Calculated properties

[PBEsol] Fe₅Cr₃ [Cmmm], +2% biaxial strain in the (001) plane, other dimensions held (remark: doubtful): net magnetization = 0.5 μB/atom
[HSE06] Au₂NpGe₂ [I4/mmm] (remark: not the ground state; doubtful: the cells may be in different spin or electronic states, so their differences needn't come from the stated change): net magnetization = 0.8 μB/atom
[PBEsol] GaIr₂Fe [Fm3̄m], at 6 GPa: net magnetization = 1.1 μB/atom
[PBEsol+SOC] B2 NiMn [Pm-3m], -1% uniaxial strain along [001]: net magnetization = 2.1 μB/atom
[HSE06] MnBeS₂ [I4̄2d], at 1.5 GPa: net magnetization = 0.0 μB/atom
[LDA] B2 AuTi [Pm3̄m], at 5 GPa: net magnetization = 0.0 μB/atom
[BEEF-vdW] CuNi₂Co₃ [P4mm]: net magnetization = 1.0 μB/atom
[PBEsol] NiZn₂O₃ [P3̄m1]: net magnetization = 0.3 μB/atom